Q: What does r2SCAN with HSE06 band edges give for Ti5Si3 on 6H-SiC(000-1) (remark: this method failed its lab check)?
A: The electron barrier is 1.50 eV and the hole barrier is 1.41 eV.
When Ti5Si3 on SiC (α) is measured, the Schottky barrier for electrons is 0.9 eV (n-type, polycrystalline silicide contact).

Task: estimate the r2SCAN+rVV10 result for 1L PbI2/TiTe2.
Answer: unrelaxed work of separation 0.189 J/m², spacing 3.723 Å, work function of the contact 5.031 eV and change of vacuum level on adding the sheet -0.101 eV

Task: estimate the r2SCAN meta-GGA result for the a-Ta0.8Hf0.2O2.4/1L WSe2 interface (remark: a learned potential made the glass; this method failed its lab check).
Answer: insulator density 7.209 g/cm³ and insulator's optical permittivity 3.856

Task: estimate the r2SCAN with HSE06 band edges result for GaN(10-10) with a CaAu5 overlayer (remark: this method failed its lab check).
Answer: electron barrier 0.76 eV and hole barrier 2.40 eV

Task: estimate the r2SCAN meta-GGA result for the a-Tb0.8Sr0.2O1.4/4H-SiC interface (remark: a learned potential made the glass).
Answer: insulator density 7.022 g/cm³ and insulator's optical permittivity 3.697

Task: estimate the r2SCAN meta-GGA result for Ga2AsSb(001) with a Cu2As overlayer.
Answer: interface energy 0.58 J/m²

Task: estimate the HSE06 with spin–orbit coupling result for the ZnxMg1−xTe (x = 0.4375)/CdS0.1875Se0.3125Te0.5 interface, coherently strained to (001)-oriented ZnTe.
Answer: electron barrier from the first layer into the second -1.296 eV, hole barrier from the first layer into the second -0.029 eV, theoretical first layer's gap 2.481 eV and theoretical second layer's gap 1.155 eV

Task: estimate the r2SCAN with HSE06 band edges result for Ge(110) with a Ti3SiC2 overlayer (remark: this method failed its lab check).
Answer: electron barrier 0.48 eV and hole barrier 0.17 eV

Q: What does r2SCAN with HSE06 band edges give for GaAs(001) with a Nb3In overlayer (remark: this method failed its lab check)?
A: The electron barrier is 0.64 eV and the hole barrier is 0.58 eV.

Task: estimate the r2SCAN+rVV10 with HSE06 band edges result for P63/mmc Ti(0001) on I-42m Cu2HgSiTe4(001) (remark: this method failed a lab check: a barrier's change between two metals on one substrate).
Answer: electron barrier 0.38 eV and hole barrier 0.31 eV

Task: estimate the r2SCAN+rVV10 result for 1L PtS2/TiTe2.
Answer: unrelaxed work of separation 0.261 J/m², spacing 3.463 Å, work function of the contact 4.995 eV and change of vacuum level on adding the sheet 0.096 eV

Q: What does r2SCAN+rVV10 give for cubic C(110)/tetragonal CdZnTe2(100) [zincblende (110)]?
A: The shortest distance across is 2.03 Å.